{"formula": "Hf(OtBu)4 adsorbed on bare Mo(110)", "case": "coverage 0.65 × 10¹⁴ cm⁻², molecular state", "xc": "r2SCAN+rVV10", "substrate deformation energy E_def,sub [eV]": 0.52, "energy cost of distorting the adsorbate from its free geometry to its adsorbed geometry [eV]": 4.13, "adsorbate-surface interaction energy E_int at the adsorbed geometry [eV]": -7.83, "nonlocal correlation contribution to the adsorption energy (dispersion) [eV]": -1.90}
{"formula": "SiCl₂N(CH₃)₂(ads) → SiClN(CH₃)₂(ads) + Cl(ads) on Ni-terminated δ-Ni₂Si(100) (axes b < a < c)", "xc": "harmonic transition-state theory on RPBE//rev-vdW-DF2", "log10 kf(200 °C) in s⁻¹": 9.0, "log10 kf(300 °C) in s⁻¹": 9.6, "log10 kf(400 °C) in s⁻¹": 10.1, "common logarithm of the rate constant of the back reaction in s⁻¹ per site, at 300 °C and unit coverages": 8.9}